Calculated properties

Task: estimate the DD-RSH-CAM result for interstitial Cu in monoclinic ZrO2 (space group P21/c) (remark: a further charge may be stable; a lower state may be missing; this method missed its lab check).
Answer: most positive stable charge 3 e and lowest stable defect charge state -1 e

Q: What does DD-RSH-CAM give for interstitial K in wurtzite GaN (space group P63mc) (remark: a lower state may be missing; this method missed its lab check)?
A: The most positive stable charge is 1 e and the lowest stable defect charge state is 0.00 e.

Task: estimate the r2SCAN with HSE06 band edges result for a Fᵢ center in zinc-blende AlAs (space group F4̄3m) (remark: a lower state may be missing).
Answer: most positive stable charge 1 e and lowest stable defect charge state -1 e

Q: What does r2SCAN+rVV10 with HSE06 band edges give for a P_S center in 3R-MoS₂ (on the 3a site with 3 Mo neighbours at a mean 2.40 Å) (remark: this method missed its lab check)?
A: The most positive stable charge is 0.00 e and the lowest stable defect charge state is -1 e.

Task: estimate the hybrid DFT (HSE06) result for an Ag_W center in 2H-WSe₂.
Answer: most positive stable charge 1 e and lowest stable defect charge state -2 e

Q: What does r2SCAN with HSE06 band edges give for a Sn_Mg center in cubic MgO (space group Fm3̄m) (remark: a further charge may be stable)?
A: The most positive stable charge is 2 e and the lowest stable defect charge state is 0.00 e.

Task: estimate the r2SCAN with HSE06 band edges result for a Znᵢ center in alpha-TeO₂ (remark: a further charge may be stable; a lower state may be missing).
Answer: most positive stable charge 2 e and lowest stable defect charge state 0.00 e

Q: What does r2SCAN+rVV10 with HSE06 band edges give for an Ag_Zn center in cubic ZnTe (space group F4̄3m) (remark: this method missed its lab check)?
A: The most positive stable charge is 0.00 e and the lowest stable defect charge state is -1 e.

Task: estimate the DD-RSH-CAM result for a S_As center in cubic ordered In₀.₇₅Al₀.₂₅As (space group P4̄3m) (an ordered alloy) (remark: this method missed its lab check).
Answer: most positive stable charge 1 e and lowest stable defect charge state 0.00 e

Q: What does hybrid DFT (HSE06) give for a Fᵢ center in cubic C (space group Fd3̄m) (remark: a lower state may be missing; this method missed its lab check)?
A: The most positive stable charge is 1 e and the lowest stable defect charge state is -1 e.

Task: estimate the DD-RSH-CAM result for an Agᵢ center in Ge-I (remark: a lower state may be missing; this method missed its lab check).
Answer: most positive stable charge 1 e and lowest stable defect charge state 0.00 e

Q: What does DD-RSH-CAM give for Re on B's site in h-BN (space group P63/mmc)?
A: The most positive stable charge is 2 e and the lowest stable defect charge state is -2 e.

Task: estimate the r2SCAN with HSE06 band edges result for Pb on Zr's site in HfZrO4 (space group Cmmm).
Answer: most positive stable charge 0.00 e and lowest stable defect charge state -2 e

Q: What does r2SCAN with HSE06 band edges give for a Fe_Ga center in CuAu-I Ga₀.₅Al₀.₅As (an ordered alloy) (remark: this method missed its lab check)?
A: The most positive stable charge is 0.00 e and the lowest stable defect charge state is -1 e.

Task: estimate the DD-RSH-CAM result for a B_Ga center in monoclinic ordered Ga₀.₁₂₅Al₀.₈₇₅N (space group Cm) (an ordered alloy) (remark: a further charge may be stable).
Answer: most positive stable charge 2 e and lowest stable defect charge state 0.00 e

Task: estimate the hybrid DFT (HSE06) result for a Si_Se center in 2H-MoSe₂ (space group P6₃/mmc) (remark: a further charge may be stable).
Answer: most positive stable charge 0.00 e